## HfCo3B [Pm-3m, No. 221], no spin
r²SCAN results
ΔHf: -0.29 eV per atom

## CsSb2O3Br [R3m, No. 160]
HSE results
calculated minimum direct energy gap: 4.51 eV